Computed values

| Formula | Space group | Case | Functional | Result |
|---|---|---|---|---|
| Au2Pd3Pt | P4/mmm | (110) surface plane, 11.9 Å thick film | EAM (force field) | surface energy 1.52 J/m² |
| BInPSb | P3m1 | - | DFT (PBEsol) | elastic constant C44 33.58 GPa; Poisson's ratio (Hill average) 0.246; longitudinal speed of sound in a polycrystal 5.108 km/s; transverse speed of sound in a polycrystal 2.964 km/s; elastic Debye temperature 352.3 K |
| V4ZnC2S | P-6m2 | neutral C-on-S antisite, 32-atom cell | BEEF-vdW | density of states within about 0.4 eV of the Fermi level 0.578 states/eV per atom |
| Ni6Ge2Si | P-62m | (10-10) surface, 16.7 Å film | HSE12s | calculated band gap 0.00 eV |